When substitutional Cr on the Zn site in zincite (ZnO) (at the defect's most favorable μ limit) is calculated with r2SCAN with HSE06 band edges (remark: further charges may be stable), the energy of formation for net charge +2 with the electron chemical potential at the VBM is -2.51 eV and the energy of formation for net charge +1 with the electron chemical potential at the VBM is -0.73 eV.
When Ti2CrGa in No. 123 is calculated with r2SCAN + spin-orbit coupling, the magnetocrystalline anisotropy constant is 0.0090 MJ/m³ and the magnetocrystalline energy is 0.0033 meV per magnetic atom.
We ran r2SCAN+rVV10 with HSE06 band edges on I23 Bi12GeO20(100) on F-43m GaN(100) (remark: this method missed its lab check) and found that its conduction band lineup (Bi12GeO20 measured from GaN) is -0.21 eV.
When holes in Ge2Sb2Se5 in P-3m1 is calculated with HSE06 + spin-orbit coupling, the peak relaxation-time-normalized power factor at 300 K with S at least 100 μV K⁻¹ in absolute value is 13 ×10¹⁰ W/(m K² s).